Calculated properties

DFT-LDA run on monoclinic SnTaPt₂Se₈ (tin tantalum platinum selenide) (space group P2/m, monoclinic) (remark: doubtful: it includes the strain energy of another functional's geometry) finished: formation energy from the elements = -0.40 eV/atom
vdW-DF2 run on ZnCdHg4S2Se4 (space group Cm), +3% biaxial strain in the (100) plane finished: elastic strain energy = 8.806 meV atom⁻¹, mean in-plane stress (negative in compression) = 1.562 GPa